Computed values

Calculations on copper(I) iodide (CuI) (Fm-3m) with DFT-LDA (remark: doubtful) yield a density of states within about 0.2 eV of the Fermi level of 0.294 states/eV per atom.